First-principles data

We ran GFN1-xTB (tight binding) on CuPt-ordered AlAs₂Ga and found that its volume is 22.8 Å³ per atom.